Calculations on a vacancy of Ge next to interstitial F in diamond-cubic Ge (space group Fd-3m) (at the measured lattice, charge +1) with r2SCAN yield a Ge Bader charge averaged over 2 atoms located 4.2 Å from the center of the defect of 0.01 e and a Ge Bader charge averaged over 2 atoms located 4.3 Å from the center of the defect of -0.01 e.
With r2SCAN+rVV10, we obtain for the TaN/Zn0.67Mg0.33O/TaN stack in short circuit ((0001)-oriented wurtzite film, N-terminated (111) electrodes) (monodomain ordered-alloy ferroelectric (zigzag minority-cation chains) 8 cation layers thick, B1 TaN constrained to its in-plane lattice, abrupt interfaces) (remark: not checked against measurements; an electrode reconstructed; sensitive to the k-mesh; carriers spilled into the film in r2SCAN+rVV10, so barriers and fields reflect a pinned band edge, not the interface) an electric flux density D at mid-thickness of the film of 85.1 μC/cm².
Calculations on the reaction O-H* + HfI4 → O-HfI3* + HI at a full inhibitor layer of bis(dimethylamino)dimethylsilane (bound by SiMe2(NMe2)2 + H* → SiC4H12N* + C2H7N; 1.7 per nm²), less one molecule per cell, on a-HfO2 slab with 6.7 surface OH per nm² (1.19 nm² periodic slab, gas held at 10 Pa) with transition-state theory on r2SCAN+rVV10 (remark: not checked against measurements; from a constrained structure, not a true saddle; one patch of a glass that a learned potential made; the top may be a constrained point on the way into the layer; with estimated vibrations) yield an Arrhenius activation energy referenced to the adsorbed state at 250 °C of 0.22 eV, a log10(A / s⁻¹) for the reaction from the adsorbed state at 250 °C of 13.5, a log10 k_fwd (k_fwd in s⁻¹, adsorbed reactant) at 250 °C of 11.4 and a log10 of the reactive sticking probability at 250 °C of 0.0.
Calculations on a 5-layer stack of BN in Ab Bc Ca Ac Cb stacking (stacking written from the bottom layer up, anion sites capitalized) with r2SCAN+rVV10 (remark: not checked against measurements) yield an E_VBM(K) − E_vac (top side) of -5.729 eV, a VBM weight on layer 1 from the bottom of 100 %, a VBM weight on layer 2 from the bottom of 0.00 %, a VBM weight on layer 3 from the bottom of 0.00 %, a VBM weight on layer 4 from the bottom of 0.00 % and a VBM weight on layer 5 from the bottom of 0.00 %.
Calculations on fluorine substituting for oxygen in amorphous indium gallium zinc oxide (In:Ga:Zn = 1:4:1) (in place of an O atom that had two Ga neighbors at 1.83 and 1.87 Å and one In neighbor at 2.25 Å) with r2SCAN (remark: a learned potential made the glass; not checked against measurements; one site in one model) yield an E_CBM - E(-1/+1) of -0.82 eV.
Calculations on adsorbed SiBr2 on Mo(111) with rev-vdW-DF2 (remark: this method missed its lab check) yield an E_ad (negative = bound) of -3.71 eV and a ΔE_form with HBr, SiH4 and H2 gases as the energy reference of -3.93 eV.
Calculations on a vacancy–magnesium defect pair (V_{In}–Mg_{In}) in bixbyite In2O3 (charge 0, spin 1, on the In site with 6 O at a mean 2.18 Å and the In site with 6 O at a mean 2.19 Å, about C1 symmetry, nucleus: In with 5 O at 2.09 to 2.16 Å, 2.97 Å from the atom with the most spin) with r2SCAN on HSE06 geometries yield a NQCC of ¹¹⁵In of 308 MHz and a net spin within the atom's Voronoi cell of 0.002 electrons.
With RPBE//r2SCAN+rVV10, we obtain for the reaction NMe2* → NMe* + CH3* (ligand's decomposition on a metal; following HNMe2 → NMe2* + H) on Ru(0001) clean surface (lateral cell area of 1.01 nm²) (remark: not checked against measurements) an energy change of the reaction of -0.79 eV and a reaction energy to the product at the most stable site found of -0.92 eV.